PBEsol (partly with r2SCAN force constants) + T-matrix gives a Ge dopant on a Be site in wurtzite beryllium oxide in P6₃mc, No. 186 (q = +2) (remark: not checked against measurements; the defect's scattering is probably a little low; a weak resonance can come from the cell's size) a frequency of resonant phonon scattering of 5.0 THz.

r2SCAN + T-matrix predicts that a vanadium dopant on a C site in 4H-silicon carbide in P6₃mc, No. 186 (polytype 4H, site C(k), defect charge +3, V off-site after relaxation, similar to interstitial + adjacent vacancy) (remark: not checked against measurements; the defect's scattering is probably a little low; a weak resonance can come from the cell's size) has a frequency of resonant phonon scattering of 4.5 THz.

HSE06 (partly with r2SCAN force constants) + T-matrix predicts that As at an interstitial site in c-boron nitride (q = -1) (remark: not checked against measurements; the defect's scattering is probably a little low; a weak resonance can come from the cell's size; from a small supercell, whose images affect the defect strongly) has a frequency of resonant phonon scattering of 7.8 THz.

HSE06 (partly with r2SCAN force constants) + T-matrix gives As at an interstitial site in diamond-cubic germanium (q = -1) (remark: not checked against measurements; from a small supercell, whose images affect the defect strongly) a frequency of resonant phonon scattering of 1.3 THz.